Simulation summary

Formula, Space group, Method, Remark, Energy relative to the diamond structure [meV/atom]
germanium, P4_2/mnm, DFT-HSE06, doubtful: it includes the strain energy of another functional's geometry, 102.8